## tetragonal La2Zr2O5Te2 in I4/mmm, No. 139
r2SCAN+rVV10 results
m_e*: 0.79 m0

## monoclinic BaSrTiTe2Se2 in P21, No. 4
hybrid DFT (HSE06) results
computed E_g: 2.4 eV

## monoclinic Cu2CdSiS2Te2 in C2, No. 5
hybrid DFT (HSE06) results
crystallographic density D_x: 5.178 g/cc
mean NN distance: 2.348 Å
unit cell dimension a: 12.36 Å
lattice constant b: 5.823 Å
c-axis lattice parameter: 5.809 Å
β (conventional cell): 115.8 deg

## cubic potassium hafnium tantalum oxide K2HfTaO6 in Fm-3m, No. 225
SCAN+rVV10 results
average DOS within approximately ±0.2 eV of the Fermi level: 0.501 states/eV per atom

## KLi2F3 in I4/mmm
SevenNet-l3i5 (machine-learned potential) results
remark: without LO-TO splitting
maximum zone-center phonon frequency (no LO-TO splitting): 449 cm^-1

## trigonal indium gallium aluminum antimonide InGa2Al3Sb6 in P3m1, No. 156
PET-MAD-S 1.6+D3(BJ) (machine-learned potential) results
remark: without LO-TO splitting
maximum zone-center phonon frequency (no LO-TO splitting): 326 cm^-1

## Co5Al4Ge in P4/mmm, +1% uniaxial strain along [001], other dimensions held
DFT (r2SCAN) results
lowest zone-centre optic mode frequency (negative when imaginary): 90.58 cm^-1

## hexagonal francium scandium sulfide FrScS2 in P63/mmc, No. 194
DFT (r2SCAN) results
remark: without LO-TO splitting
maximum zone-center phonon frequency (no LO-TO splitting): 356 cm^-1